{"formula": "Rb2LiBi", "sg": "Cmcm", "case": "+2% equibiaxial strain in (001)", "xc": "DFT (LDA)", "energy relative to the unstrained structure [meV per atom]": 2.363, "mean in-plane stress σ_∥ (positive = tensile) [GPa]": 0.520}
{"formula": "Al2NP", "sg": "P3m1", "case": "+0.5% equibiaxial strain in (0001)", "xc": "BLYP", "energy relative to the unstrained structure [meV per atom]": 0.496, "mean in-plane stress σ_∥ (positive = tensile) [GPa]": 0.996}
{"formula": "Li2O", "sg": "Pnma", "case": "-2.4% equibiaxial strain in (001)", "xc": "r²SCAN+D3(BJ)-ATM", "energy relative to the unstrained structure [meV per atom]": 5.736, "mean in-plane stress σ_∥ (positive = tensile) [GPa]": -5.396}
{"formula": "γ-H4NBr", "sg": "P4/nmm", "case": "+1.5% uniaxial strain along [100]", "xc": "r²SCAN+D3(BJ)", "energy relative to the unstrained structure [meV per atom]": 0.181, "uniaxial stress (tension positive) [GPa]": 0.340}
{"formula": "full-Heusler Ba2AuSb", "case": "+1.5% equibiaxial strain in (001)", "xc": "DFT-PBEsol", "energy relative to the unstrained structure [meV per atom]": 3.267, "mean in-plane stress σ_∥ (positive = tensile) [GPa]": 1.110}
{"formula": "Cu2Ga2SeTe3", "sg": "C2", "case": "-2.4% equibiaxial strain in (001)", "xc": "r²SCAN+SOC", "energy relative to the unstrained structure [meV per atom]": 9.247, "mean in-plane stress σ_∥ (positive = tensile) [GPa]": -2.422}
{"formula": "MgZnSe2", "sg": "P-4m2", "case": "+0.75% biaxial strain in the (001) plane", "xc": "DFT (LDA)", "energy relative to the unstrained structure [meV per atom]": 0.467, "mean in-plane stress σ_∥ (positive = tensile) [GPa]": 0.461}
{"formula": "K4IBrCl2F4", "sg": "Amm2", "case": "(001) in-plane biaxial strain of -4.5%, no out-of-plane cell relaxation", "xc": "DFT-PBEsol", "energy relative to the unstrained structure [meV per atom]": 16.98, "mean in-plane stress σ_∥ (positive = tensile) [GPa]": -2.910}
{"formula": "In5P2As2Sb", "sg": "Cm", "case": "under uniaxial strain of +0.8% in the [100] direction", "xc": "optPBE-vdW", "energy relative to the unstrained structure [meV per atom]": 0.452, "uniaxial stress (tension positive) [GPa]": 0.604}
{"formula": "YNbSe4", "sg": "C2/c", "case": "+2% equibiaxial strain in (010)", "xc": "PET-MAD-S 1.6 (machine-learned potential)", "energy relative to the unstrained structure [meV per atom]": 7.369, "mean in-plane stress σ_∥ (positive = tensile) [GPa]": 2.354}
{"formula": "ZrSe3", "sg": "P2_1/m", "case": "+2% [010] uniaxial strain, lateral dimensions fixed", "xc": "optPBE-vdW", "energy relative to the unstrained structure [meV per atom]": 3.435, "uniaxial stress (tension positive) [GPa]": 2.195}
{"formula": "AlB2-type NbB2", "case": "+3.6% shear, axes [11-20] and [0001]", "xc": "MACE-MPA-0 (machine-learned potential)", "energy relative to the unstrained structure [meV per atom]": 9.676, "shear component of the stress tensor [GPa]": 9.014}
{"formula": "Ga2SiTe", "sg": "I-42d", "case": "+1% uniaxial strain along [001]", "xc": "DFT (r2SCAN)", "energy relative to the unstrained structure [meV per atom]": 0.568, "uniaxial stress (tension positive) [GPa]": 0.710}
{"formula": "M'-YTaO4", "sg": "P2/c", "case": "-0.5% biaxial strain in the (010) plane", "xc": "DFT-PBEsol", "energy relative to the unstrained structure [meV per atom]": 0.667, "mean in-plane stress σ_∥ (positive = tensile) [GPa]": -1.785}
{"formula": "GaAl3P2Bi2", "sg": "R3m", "case": "+0.75% biaxial strain in the (0001) plane", "xc": "PBEsol+D3(BJ)", "energy relative to the unstrained structure [meV per atom]": 1.074, "mean in-plane stress σ_∥ (positive = tensile) [GPa]": 0.875}
{"formula": "In4Al3As2Sb5", "sg": "R3m", "case": "under uniaxial strain of +3% in the [0001] direction", "xc": "DFT-PBEsol", "energy relative to the unstrained structure [meV per atom]": 6.917, "uniaxial stress (tension positive) [GPa]": 2.442}
{"formula": "BeHg4Se5", "sg": "I-4", "case": "+1% equibiaxial strain in (001)", "xc": "DFT (r2SCAN)", "energy relative to the unstrained structure [meV per atom]": 0.821, "mean in-plane stress σ_∥ (positive = tensile) [GPa]": 0.497}
{"formula": "2H-WS2", "sg": "P6_3/mmc", "case": "-0.75% equibiaxial strain in (0001)", "xc": "r²SCAN+rVV10", "energy relative to the unstrained structure [meV per atom]": 2.088, "mean in-plane stress σ_∥ (positive = tensile) [GPa]": -2.418}
{"formula": "Mg5ZnO6", "sg": "P4/mmm", "case": "(001) in-plane biaxial strain of +3%, no out-of-plane cell relaxation", "xc": "PET-MAD-S 1.6 (machine-learned potential)", "energy relative to the unstrained structure [meV per atom]": 18.98, "mean in-plane stress σ_∥ (positive = tensile) [GPa]": 9.901}
{"formula": "tetragonal SrC2", "sg": "I4/mmm", "case": "+2.4% biaxial strain in the (110) plane", "xc": "SevenNet-l3i5 (machine-learned potential)", "energy relative to the unstrained structure [meV per atom]": 8.540, "mean in-plane stress σ_∥ (positive = tensile) [GPa]": 2.767}
{"formula": "MgLu2GeO6", "sg": "R3", "case": "+1.2% equibiaxial strain in (0001)", "xc": "SevenNet-0 (machine-learned potential)", "energy relative to the unstrained structure [meV per atom]": 3.539, "mean in-plane stress σ_∥ (positive = tensile) [GPa]": 4.075}
{"formula": "MgCdZnO3", "sg": "P-3m1", "case": "under uniaxial strain of -2% in the [0001] direction", "xc": "DFT-PBEsol", "energy relative to the unstrained structure [meV per atom]": 2.933, "uniaxial stress (tension positive) [GPa]": -4.364}
{"formula": "SrCa3S4", "sg": "P4/mmm", "case": "+1.5% [110] uniaxial strain, lateral dimensions fixed", "xc": "PET-OMat-S (machine-learned potential)", "energy relative to the unstrained structure [meV per atom]": 1.926, "uniaxial stress (tension positive) [GPa]": 1.619}
{"formula": "Cu2CdSnSe3Te", "sg": "Cm", "case": "-1.5% equibiaxial strain in (010)", "xc": "DFT (r2SCAN)", "energy relative to the unstrained structure [meV per atom]": 3.455, "mean in-plane stress σ_∥ (positive = tensile) [GPa]": -1.437}
{"formula": "Ni2Ge", "sg": "P6_3/mmc", "case": "-1% equibiaxial strain in (0001)", "xc": "PET-OMat-S (machine-learned potential)", "energy relative to the unstrained structure [meV per atom]": 2.944, "mean in-plane stress σ_∥ (positive = tensile) [GPa]": -4.052}
{"formula": "Co2ZrGe2", "sg": "I4/mmm", "case": "(110) in-plane biaxial strain of +1.6%, no out-of-plane cell relaxation", "xc": "PET-OMat-S (machine-learned potential)", "energy relative to the unstrained structure [meV per atom]": 8.302, "mean in-plane stress σ_∥ (positive = tensile) [GPa]": 5.470}
{"formula": "hcp Co", "sg": "P6_3/mmc", "case": "+2% [1-100] uniaxial strain, lateral dimensions fixed", "xc": "PET-OMat-S (machine-learned potential)", "energy relative to the unstrained structure [meV per atom]": 3.825, "uniaxial stress (tension positive) [GPa]": 5.604}
{"formula": "CdIn2GeSbAs3", "sg": "Cm", "case": "under uniaxial strain of +1.5% in the [010] direction", "xc": "SevenNet-l3i5 (machine-learned potential)", "energy relative to the unstrained structure [meV per atom]": 0.990, "uniaxial stress (tension positive) [GPa]": 0.715}
{"formula": "Li2SnGeSe3S", "sg": "Cm", "case": "-1.6% equibiaxial strain in (100)", "xc": "BEEF-vdW", "energy relative to the unstrained structure [meV per atom]": 3.003, "mean in-plane stress σ_∥ (positive = tensile) [GPa]": -1.149}
{"formula": "MgCdS2", "sg": "P3m1", "case": "-3% [1-100] uniaxial strain, lateral dimensions fixed", "xc": "BEEF-vdW", "energy relative to the unstrained structure [meV per atom]": 6.083, "uniaxial stress (tension positive) [GPa]": -2.412}
{"formula": "cubic HgTe", "sg": "F-43m", "case": "-1.5% [110] uniaxial strain, lateral dimensions fixed", "xc": "DFT-PBEsol", "energy relative to the unstrained structure [meV per atom]": 1.550, "uniaxial stress (tension positive) [GPa]": -0.972}
{"formula": "rhombohedral BN", "case": "(0001) in-plane biaxial strain of +1.5%, no out-of-plane cell relaxation", "xc": "GFN1-xTB (tight binding)", "energy relative to the unstrained structure [meV per atom]": 13.37, "mean in-plane stress σ_∥ (positive = tensile) [GPa]": 14.88}